[r²SCAN] V8Au (I4/mmm), +2% biaxial strain in the (001) plane, other dimensions held: N(E) within ~0.2 eV of EF = 1.015 states/eV per atom, energy difference ΔE with respect to the unstrained lattice = 14.30 meV per atom, ⟨σ∥⟩ (tension positive) = 7.970 GPa